Computed values

Cs2HgTe2 (Ibam)
functional: MACE-MPA-0+D3(BJ) (machine-learned potential)
ΔEf: -0.77 eV atom⁻¹

MgAlNO (Pca21)
functional: SevenNet-0 (machine-learned potential)
ΔEf: -2.02 eV atom⁻¹

Ca2Zr3O8 (C2/m)
functional: SevenNet-l3i5 (machine-learned potential)
ΔEf: -3.24 eV atom⁻¹

Hf2VN3 (No. 164)
functional: r²SCAN+SOC
remark: doubtful: it includes the strain energy of another functional's geometry
ΔEf: -1.61 eV atom⁻¹

Ga4BAs4Sb (No. 160)
functional: HSE06
remark: doubtful: it includes the strain energy of another functional's geometry
ΔEf: -0.17 eV atom⁻¹

ordered Sr0.5Ca1.5GeO4 (No. 38)
functional: PBEsol
remark: doubtful: it relaxed to a cell whose proportions differ from the given one's by over 8%
ΔEf: -2.58 eV atom⁻¹

YAlSi (I41md)
functional: PBEsol
ΔEf: -0.65 eV atom⁻¹

ordered SrTe1.5Se1.5 (No. 8)
functional: PBEsol
ΔEf: -0.96 eV atom⁻¹

ScTiPd2 (No. 123)
functional: HSE06
remark: doubtful: it includes the strain energy of another functional's geometry
ΔEf: -0.78 eV atom⁻¹

Ti3Au4Al (No. 139)
functional: r2SCAN
remark: doubtful: it includes the strain energy of another functional's geometry
ΔEf: -0.46 eV atom⁻¹

Na3Ba2SrAsSb2 (No. 38)
functional: PBEsol
ΔEf: -0.86 eV atom⁻¹

MnP-type iridium monosilicide (No. 62)
functional: SOGGA
remark: doubtful: it includes the strain energy of another functional's geometry
ΔEf: -0.77 eV atom⁻¹
lab value: formation enthalpy = -134 kJ/mol (298 K)